At the r²SCAN+rVV10 level, Pca2₁ HfO2 with 6.25% Sc on cation sites, compensated by vacancies on 1.56% of O sites (0% biaxially strained (001) film, disorder represented by a single Hf30Sc2O63 SQS, concerted polarization flip via Pbcm as the oxygens pass between cations from one side of their plane to the other) shows a saddle-point volume per cation site of 32.47 Å^3 and a calculated bandgap energy (at the transition state) of 3.84 eV.
According to r²SCAN+rVV10, wurtzite GaN with Zn on 12.5% of the cation sites and W on 4.17% of the cation sites (stress-free, one quasi-random Ga40Zn6W2N48 cell, uniform polarization reversal through the layered hexagonal structure) has a saddle-point volume per cation site of 22.52 Å^3, a c/a ratio at the transition state of 1.426 and a calculated bandgap energy (at the transition state) of 1.30 eV.
At the r²SCAN+rVV10 level, non-polar orthorhombic (Pbcn) HfO2 with Al on 6.25% of the cation sites and W on 3.12% of the cation sites (stress-free, one quasi-random Hf29Al2WO64 cell) shows a cell volume divided by the number of cation sites of 35.65 Å^3.
At the r²SCAN+rVV10 level, the polar Pca2₁ phase of Hf0.5Zr0.5O2 with 3.12 cat.% Sr and 6.25 cat.% Ta (zero external stress, random alloy modelled by one Zr15Hf14Ta2SrO64 SQS) shows a cell volume divided by the number of cation sites of 33.66 Å^3 and a mean polar off-site displacement of the anion sublattice from fluorite of 0.289 Å.
At the r²SCAN+rVV10 level, Zr-substituted ZnO in the zinc blende structure, 2.08% of cation sites, charge-balanced by empty cation sites (2.08% of cation sites) (zero external stress, random alloy modelled by one Zn46ZrO48 SQS) shows a cell volume divided by the number of cation sites of 23.54 Å^3.
According to r²SCAN+rVV10, wurtzite Zn0.67Mg0.33O with Al on 4.17% of the cation sites and compensating vacancies on 2.08% of the cation sites (stress-free, one quasi-random Zn29Mg16Al2O48 cell, uniform polarization reversal through the layered hexagonal structure) has a saddle-point volume per cation site of 22.36 Å^3, a c/a ratio at the transition state of 1.351 and a calculated bandgap energy (at the transition state) of 2.09 eV.
According to r²SCAN+rVV10, Pca2₁ ZrO2 with 6.25% La on cation sites, compensated by vacancies on 1.56% of O sites ((001) film, +3% biaxial strain, one Zr30La2O63 SQS, lowest-barrier unconstrained switching path found, 32 f.u.) has a saddle-point volume per cation site of 36.21 Å^3 and a calculated bandgap energy (at the transition state) of 3.85 eV.
At the r²SCAN+rVV10 level, Cd-doped wurtzite ZnS with Cd on 50% of cation sites (zero stress, single Zn24Cd24S48 SQS, lowest-energy unconstrained switching path found, 48 f.u. reversed) shows a saddle-point volume per cation site of 45.09 Å^3, a c/a ratio at the transition state of 1.630 and a calculated bandgap energy (at the transition state) of 2.04 eV.
According to r²SCAN+rVV10, strontium and hafnium co-doped zinc blende AlN, 4.17 at.% Sr and 4.17 at.% Hf on the cation sublattice (zero external stress, random alloy modelled by one Al44Sr2Hf2N48 SQS) has a cell volume divided by the number of cation sites of 21.81 Å^3.
According to r²SCAN+rVV10, wurtzite-type Zn0.67Mg0.33O containing La at 8.33% of cation sites and charge-balancing cation vacancies at 4.17% of cation sites (stress-free, single Zn26Mg16La4O48 special quasirandom structure, collective polarization reversal through the hexagonal-BN-like intermediate) (remark: includes an atom's hop to another site) has a saddle-point volume per cation site of 23.70 Å^3, a c/a ratio at the transition state of 1.312 and a calculated bandgap energy (at the transition state) of 2.00 eV.
At the r²SCAN+rVV10 level, centrosymmetric orthorhombic (Pbcn) HfO2 with Al dopants on 12.5% and Mo dopants on 6.25% of the metal sites (zero external stress, random alloy modelled by one Hf26Al4Mo2O64 SQS) shows a cell volume divided by the number of cation sites of 35.02 Å^3.
At the r²SCAN+rVV10 level, Pca2₁ Hf0.75Zr0.25O2 with 12.5% Gd on cation sites, compensated by vacancies on 3.12% of O sites (fully relaxed at zero stress, one Hf21Zr7Gd4O62 special quasirandom structure, uniform switching path that exchanges the polar and spacer layers) (remark: 4f levels left out) shows a saddle-point volume per cation site of 34.31 Å^3 and a calculated bandgap energy (at the transition state) of 4.22 eV.